| Compound | Symmetry | System | Functional | Remark | Result |
|---|---|---|---|---|---|
| [WO2F4]2- (solvent: water) | - | six-coordinate octahedral, total spin 0 | B3LYP-D4/C-PCM with 12 explicit outer waters | - | average W–F bond length 2.003 Å; average W–O(oxo) bond length 1.748 Å; nHB donated to outer-shell waters 0.00; number of H-bonds accepted from outer-shell waters 8 |
| amorphous WO3 with 4.1 OH/nm² (model of the native oxide on W) | - | reaction O-H* + MoO2Cl2 → O-MoO2Cl* + HCl at a full inhibitor layer of ethanol (bound by EtOH + OH* → C2H5O* + H2O; 3.4 per nm²), less one molecule per cell,, cell footprint 1.46 nm² | r2SCAN+rVV10 | not checked against measurements; one patch of a glass that a learned potential made | reaction energy with the products still adsorbed, referenced to the separated reactants -0.44 eV; net reaction energy with reactants and products at infinite separation -0.01 eV |
| HfZrO4 | P21 | Cu on Hf's site, an ordered alloy | HSE06 | less sure for a partly filled d or f shell; the carriers may be the host's own; a charge may not be stable; the host's gap may be too narrow; this method missed its lab check | ε(3+/+) − Ev 0.68 eV; Ec − ε(3+/+) 5.07 eV |
| first transition state in the aqueous cleavage of the In-O bond of In(OH)2(H2O)-OSi(OH)3 (a cluster model of a silicate of In) by HF | - | 3 further explicit waters, etchant at 1 mol/L, a path on which the metal first binds the new group; at this point: In-F forms | ωB97M-V/SMD//B3LYP-D4 | - | WBI of the In–O bond to the leaving group 0.52; IAO partial charge of the central In 1.61 e; IAO charge on the leaving O -1.07 e; In-F Wiberg bond order (forming bond) 0.11 |